Calculated properties

| Compound | Space group | System | Method | Remark | Result |
|---|---|---|---|---|---|
| Sc₂CrNi₉ | P4/mmm, tetragonal | uniaxially strained by +1.5% along [001], zero transverse strain | PBEsol+SOC | - | electronic DOS in a window of about ±0.4 eV centered on the Fermi energy 0.875 states/eV per atom; highest spin moment of any atom 1.200 Bohr magnetons; magnitude of the largest atomic orbital magnetic moment 0.012 Bohr magnetons |
| Sr2TiRuO6 | I4/mmm | - | r2SCAN+D3(BJ) | - | electronic DOS in a window of about ±0.4 eV centered on the Fermi energy 0.215 states/eV per atom; spin polarisation near the Fermi level -97.78 %; highest spin moment of any atom 1.248 Bohr magnetons |
| Ti₁₂CO₃N₂ | Cmm2, orthorhombic | - | vdW-DF2 | - | electronic DOS in a window of about ±0.4 eV centered on the Fermi energy 0.590 states/eV per atom |
| VSnS₃Se | P3m1, trigonal | - | PBEsol+SOC | - | electronic DOS in a window of about ±0.4 eV centered on the Fermi energy 0.544 states/eV per atom; magnitude of the largest atomic orbital magnetic moment 0.019 Bohr magnetons |
| W₅MoN₆ | P3m1, trigonal | - | r2SCAN+SOC | - | electronic DOS in a window of about ±0.4 eV centered on the Fermi energy 0.638 states/eV per atom |
| YBa₂Ag₃O₆ | P4/mmm, tetragonal | at 4 gigapascals | HSE06 hybrid DFT | - | electronic DOS in a window of about ±0.4 eV centered on the Fermi energy 0.082 states/eV per atom |
| WV₂CN₂ | Fmmm, orthorhombic | keeping the CrV₂CN₂ lattice | HSE06 hybrid DFT | - | electronic DOS in a window of about ±0.4 eV centered on the Fermi energy 0.574 states/eV per atom |
| NbMoSe₅ | P2₁/m, monoclinic | - | rev-vdW-DF2 | - | electronic DOS in a window of about ±0.4 eV centered on the Fermi energy 0.277 states/eV per atom |
| NbRu₆Si₅ | Cmmm, orthorhombic | - | r2SCAN+SOC | - | electronic DOS in a window of about ±0.4 eV centered on the Fermi energy 0.536 states/eV per atom |
| Ru₄IrRh₃Co₆ | Pm, monoclinic | - | DFT (PBEsol) | - | electronic DOS in a window of about ±0.4 eV centered on the Fermi energy 1.232 states/eV per atom; spin polarisation near the Fermi level -22.48 %; highest spin moment of any atom 1.807 Bohr magnetons |
| RbLiAgF6 | P-31c | - | DFT-LDA | doubtful: the average over energy may be far from the value at the Fermi level itself, and can even change the other way | electronic DOS in a window of about ±0.4 eV centered on the Fermi energy 0.604 states/eV per atom |
| Pb₅Si₁₀C | P3m1, trigonal | keeping the Sn₅Si₁₀C lattice | HSE06 hybrid DFT | - | electronic DOS in a window of about ±0.4 eV centered on the Fermi energy 0.199 states/eV per atom |
| Pd₃PtCu₄ | P4/mmm, tetragonal | P4/mmm chemical order, 33% hetero-pairs | r2SCAN meta-GGA | - | electronic DOS in a window of about ±0.4 eV centered on the Fermi energy 1.067 states/eV per atom; energy per atom referenced to the Im3̄m atomic arrangement 5.461 meV per atom |
| LaY₃Ag₄O₄ | I4mm, tetragonal | +1% biaxial strain parallel to (100) | DFT (PBEsol) | - | electronic DOS in a window of about ±0.4 eV centered on the Fermi energy 0.232 states/eV per atom; elastic strain energy 1.741 meV per atom; average in-plane stress (tensile positive) 1.596 GPa |
| FeAu2In | Pmmm | -1.5% uniaxial strain along [100] | HSE06 hybrid DFT | doubtful | electronic DOS in a window of about ±0.4 eV centered on the Fermi energy 0.276 states/eV per atom; highest spin moment of any atom 3.331 Bohr magnetons; elastic strain energy 0.882 meV per atom; uniaxial stress (tension positive) -1.103 GPa |
| Pt₄S₃Se₃Te₂ | Cm, monoclinic | +3.6% shear deformation between [100] and [010] | rev-vdW-DF2 | - | electronic DOS in a window of about ±0.4 eV centered on the Fermi energy 0.360 states/eV per atom; elastic strain energy 4.127 meV per atom; shear component of the stress tensor 1.765 GPa |
| Ti₂W₁₀Al₃Cu | Fmm2, orthorhombic | +4.5% equibiaxial strain in (001), other strain components zero | DFT (PBEsol) | - | electronic DOS in a window of about ±0.4 eV centered on the Fermi energy 0.834 states/eV per atom; elastic strain energy 100.5 meV per atom; average in-plane stress (tensile positive) 21.20 GPa |
| Fe3Pt2PdNi6 | Pmm2 | - | WC | - | electronic DOS in a window of about ±0.4 eV centered on the Fermi energy 0.904 states/eV per atom; spin polarisation near the Fermi level -58.14 %; highest spin moment of any atom 3.062 Bohr magnetons |
| Pd₈Zn₂Bi | C2/m, monoclinic | - | WC | - | electronic DOS in a window of about ±0.4 eV centered on the Fermi energy 0.496 states/eV per atom |
| Mn₄P₃ | C2/m, monoclinic | at 12 gigapascals | HSE06 hybrid DFT | - | electronic DOS in a window of about ±0.4 eV centered on the Fermi energy 0.306 states/eV per atom; spin polarisation near the Fermi level -21.93 %; highest spin moment of any atom 3.309 Bohr magnetons |
| HfZr₃Ti₃Mg | P3m1, trigonal | - | r2SCAN meta-GGA | - | electronic DOS in a window of about ±0.4 eV centered on the Fermi energy 1.057 states/eV per atom |
| Sc₂CoNiZn₂ | Pmna, orthorhombic | - | WC | - | electronic DOS in a window of about ±0.4 eV centered on the Fermi energy 0.811 states/eV per atom |
| TaNbAl₆ | Amm2, orthorhombic | - | r2SCAN meta-GGA | - | electronic DOS in a window of about ±0.4 eV centered on the Fermi energy 0.149 states/eV per atom; energy per atom referenced to the P4/mmm atomic arrangement -0.182 meV per atom |
| CrHfCN | P2₁/c, monoclinic | - | r2SCAN meta-GGA | - | electronic DOS in a window of about ±0.4 eV centered on the Fermi energy 0.215 states/eV per atom; spin polarisation near the Fermi level 51.88 %; highest spin moment of any atom 2.500 Bohr magnetons; energy per atom referenced to the I4̄m2 atomic arrangement 0.729 meV per atom |
| Ge₂Sn₉C₅ | R3m, rhombohedral | - | DFT (PBEsol) | - | electronic DOS in a window of about ±0.4 eV centered on the Fermi energy 0.370 states/eV per atom |
| Co4Au5 | I4/mmm | no spin | r2SCAN meta-GGA | - | electronic DOS in a window of about ±0.4 eV centered on the Fermi energy 2.014 states/eV per atom |
| AuSe | C2/c | - | r2SCAN meta-GGA | - | electronic DOS in a window of about ±0.4 eV centered on the Fermi energy 0.267 states/eV per atom |
| Zr3Ti2Si3 | Cmcm | - | OFR2 | - | electronic DOS in a window of about ±0.4 eV centered on the Fermi energy 0.838 states/eV per atom |
| FePtO4 | Imm2 | - | r2SCAN meta-GGA | - | electronic DOS in a window of about ±0.4 eV centered on the Fermi energy 0.210 states/eV per atom; highest spin moment of any atom 1.543 Bohr magnetons |
| Zr₂TiTaS₈ | P3̄m1, trigonal | - | rev-vdW-DF2 | - | electronic DOS in a window of about ±0.4 eV centered on the Fermi energy 0.311 states/eV per atom |
| W₂Au₁₀Zn₃Pd | Amm2, orthorhombic | -0.5% biaxial strain parallel to (001) | DFT (PBEsol) | - | electronic DOS in a window of about ±0.4 eV centered on the Fermi energy 0.488 states/eV per atom; elastic strain energy 0.430 meV per atom; average in-plane stress (tensile positive) -0.870 GPa |
| CrHgO₂ | R3̄m, rhombohedral | up-down-up-down spin configuration | DFT-LDA | - | electronic DOS in a window of about ±0.4 eV centered on the Fermi energy 0.682 states/eV per atom; highest spin moment of any atom 2.092 Bohr magnetons; magnetic energy difference ΔE vs. the FM-start calculation 64.38 meV per Cr atom |